- Y4MnSe7 (Cm): r2SCAN bulk elastic modulus 66 GPa
- Ga4SnSb2Te (I-42m): HSE06 theoretical direct gap Eg^dir 0.68 eV
- Y2In2Te (R-3m): r2SCAN photon-energy span of the hyperbolic band 0.00 eV, chroma C* 13, CIE 1976 lightness (L*) 76, color coordinate a* 0.00, b* 13, smallest principal value of ħω_p 3.94 eV
- AgInTeS (I212121): r2SCAN magnetic moment per atom 0.00 μB per atom